DFT results

Task: estimate the r²SCAN result for a Ga atom (bonded to 4 O; 3.39 Å from the defect) at an O vacancy holding two H (charge 0; as two H on metals; the missing O was bonded to 1 Ga and 2 Zn; nearest metals Ga at 1.8 Å, Zn at 2.0 Å, Zn at 2.8 Å, In at 2.9 Å and Ga at 3.7 Å) in low-density a-InGaZnO4 (ρ = 4.75 g/cm³) (remark: such values missed their lab check; a learned potential made the glass).
Answer: quadrupole coupling C_Q of ⁷¹Ga 22.1 MHz and field-gradient asymmetry η 0.80